At the HSE06 hybrid DFT level, the oxygen–oxygen complex (O_i–O_i) in ferroelectric orthorhombic HfO2 (in its lowest form at each charge) (remark: not checked against measurements) shows a transition level above the valence band top at a hydrostatic volume change of -1.5% (0/-2) of 2.296 eV, a transition level above the valence band top at a hydrostatic volume change of +1.5% (0/-2) of 2.273 eV, a transition level above the valence band top at -2% biaxial strain in the (001) plane (0/-2) of 2.186 eV, a transition level above the valence band top at +2% biaxial strain in the (001) plane (0/-2) of 2.311 eV, a transition level above the valence band top at -1% strain under uniaxial stress along [100] (0/-2) of 2.237 eV and a transition level above the valence band top at +1% strain under uniaxial stress along [100] (0/-2) of 2.325 eV. According to RPBE + Boltzmann transport, tetragonal Nb3Be2 (P4/mbm, #127) (remark: the same calculation in r2SCAN missed its lab check; the mean free path is too short for Boltzmann transport to be reliable) has an electron mean free path at 295 K, as ρλ over the phonon-limited resistivity (along a) of 2.20 nm, an electron mean free path at 295 K, as ρλ over the phonon-limited resistivity (along c) of 2.56 nm, a current-weighted electron mean free path at 295 K (along a) of 2.57 nm and a current-weighted electron mean free path at 295 K (along c) of 2.88 nm. According to optB88-vdW//rev-vdW-DF2, Al(MeCp)I2 adsorbed on Al/Sc-terminated Al3Sc(111) (remark: the same calculation in rev-vdW-DF2 missed its lab check) has an adsorption energy (negative if bound) of -2.58 eV and a formation energy (against Al(s), CH4(g), HI(g) and H2(g)) of 1.55 eV. According to r2SCAN meta-GGA, a Si vacancy at an extrinsic Frank partial in cubic Si (Fd-3m, #227) (Burgers vector 1/3⟨111⟩, line along ⟨110⟩, fault plane (111), core structure: 5/7 ring, with every atom fourfold, one defect per 15.4 Å of line) (remark: this method missed its lab check) has a binding energy to the dislocation (positive if they attract, Fermi level 0.16 eV above the valence band) of 2.70 eV and a binding energy to the dislocation (positive if they attract, Fermi level 0.42 eV above the valence band) of 2.67 eV. At the r2SCAN meta-GGA level, an In atom (bonded to 5 O; 2.80 Å from the defect) at an O vacancy holding one H (charge +1; as H on metal; the missing O was bonded to 4 In; nearest metals In at 2.0 Å, In at 2.2 Å, In at 2.8 Å, In at 3.0 Å and In at 3.6 Å) in a-InZnO (In:Zn = 5:1) (remark: not checked against measurements; a learned potential made the glass; without the cell's charged background, about 0.2 eV higher per unit of positive charge; with the core hole its sign may differ) shows an initial-state In 1s binding-energy shift (relative to its element's mean in the defect-free film) of 0.26 eV and an initial-state In 1s binding-energy shift (relative to the same atom without the defect) of 0.17 eV. According to HSE06 hybrid DFT, Ni_W in free-standing monolayer 2H-WS2 (remark: such sites, shapes and spins missed their lab check) has a distance from the Ni atom to its nearest neighbour, S (charge +1) of 2.39 Å, a Bader charge of the Ni atom (charge +1) of 0.71 e, a distance from the Ni atom to its nearest neighbour, S (charge 0) of 2.40 Å, a Bader charge of the Ni atom (charge 0) of 0.74 e, a net spin moment (charge -1) of 5 μB and a distance from the Ni atom to its nearest neighbour, S (charge -1) of 2.40 Å. According to r2SCAN + spin-orbit coupling, hexagonal LaPtIn (P-62m, #189) (r2SCAN structure) has a product ρλ of resistivity and mean free path (constant mean free path, along a) of 29.9 ×10⁻¹⁶ Ω m², a product ρλ of resistivity and mean free path (constant mean free path, along c) of 13.8 ×10⁻¹⁶ Ω m² and a product ρλ of resistivity and mean free path (constant mean free path, from the conductivity's mean over directions) of 21.5 ×10⁻¹⁶ Ω m². According to r2SCAN meta-GGA, wurtzite AlN with Sc on 8.33% of the cation sites ((0001) film at -2% biaxial strain, one quasi-random Al44Sc4N48 cell, uniform polarization reversal through the layered hexagonal structure) has a spontaneous polarization (half the charge switched along c) of 139.3 μC/cm². According to LAK on r2SCAN geometries, an H atom (of a hydroxyl; nearest O at 0.970 and 2.48 Å; its O has Zn at 1.97 Å (which has 4 O), Zn at 2.17 Å (4 O), In at 2.20 Å (5 O)) at interstitial H (charge +1; as a hydroxyl; nearest metals Zn at 2.4 Å, In at 2.6 Å, Zn at 2.6 Å, Zn at 2.8 Å and In at 2.9 Å) in amorphous InGaZnO4 with a low mass density of 5.24 g cm⁻³ (remark: such values missed their lab check, which had only other elements; a learned potential made the glass) has a quadrupole coupling C_Q of ²H of 0.290 MHz and a field-gradient asymmetry η of 0.04. At the LC-ωPBE-D3(BJ)/SMD//B3LYP-D4 with no outer waters and a literature proton hydration energy level, [Cu(C2H7NO)(H2O)2]⁺ = [Cu(C2H7NO)(OH)] + H2O + H⁺ (aqueous) (ligand, in any protonation state: ethanolamine) (remark: the same calculation in ωB97M-V/SMD missed its lab check; the method's mean absolute error on like measurements is 4.1 log units) shows a pKa at 25 °C of 7.3. According to ωB97M(2)//PBE0-D3(BJ), the gas-phase reaction ZrCl3(hmds) → ZrCl3 + hmds (hmds: bis(trimethylsilyl)amido) (remark: not checked against measurements) has a bond dissociation enthalpy at 298 K of 458.6 kJ/mol. According to optB88-vdW//rev-vdW-DF2, HF adsorbed on Rh(111) (remark: the same calculation in rev-vdW-DF2 missed its lab check) has an adsorption energy (negative if bound) of -0.21 eV. According to PBE0-D3(BJ), the gas-phase reaction SnCl2 + HF → SnFCl + HCl (remark: not checked against measurements) has a reaction enthalpy at 298 K of 26.8 kJ/mol and a reaction entropy at 298 K and 1 bar of 8 J/(mol K). At the r2SCAN+rVV10//rev-vdW-DF2 level, SiI3OCH(CH2N(CH3)2)(CH3) on NiSi2(111) with Si termination (remark: the same calculation in rev-vdW-DF2 missed its lab check on binding energies) shows a harmonic free energy of adsorption at 10 Pa (200 °C) of 0.15 eV, a harmonic free energy of adsorption at 10 Pa (300 °C) of 0.47 eV and a harmonic free energy of adsorption at 10 Pa (400 °C) of 0.79 eV. According to HSE06 hybrid DFT, a Si atom (bonded to 3 O at 1.61 to 1.65 Å and 1 Si at 2.49 Å; 1.2 Å from the defect's centre; 5.6 Å into the amorphous SiO2 from the interface) at an O vacancy (charge 0; 5.2 Å into the amorphous SiO2 from the interface) in a stack of SiO2-covered Si(001) (model #2) (remark: one small model of the interface) has an intrinsic-atomic-orbital (IAO) charge of Si (ground state) of 1.40 e. According to HSE06 on r2SCAN+rVV10 geometries, Sr-substituted Pbca ZrO2 (antipolar orthorhombic), Sr/(all cations) = 3.12%, compensating O vacancy site fraction = 1.56% (clamped to the polar phase's (111) plane at +1% biaxial strain, in its own lowest orientation, one quasi-random Zr31SrO63 cell) (remark: not checked against measurements) has an energy relative to the polar Pca21 film of -2.7 meV per formula unit.